Calculated properties

compound, space group, theory, magnetic moment per atom [μB per atom]
Hf4N5, I4/m, r²SCAN, 0.00
Co3Ir, P21/m, r²SCAN, 1.52
Ba1 Mg1 P12 Th10, P6_3/mmc, r²SCAN, 0.00
CsKCa6Ge2As2, P2/m, r²SCAN, 0.00
GaAl(BO3)2, R-3, r²SCAN, 0.00
Al2 Cu2 Fe1, I4/mmm, r²SCAN, 0.00
1T-TiS2, P-3m1, r2SCAN+D4, 0.00
Cu3VO4, P-1, r2SCAN+U, 0.00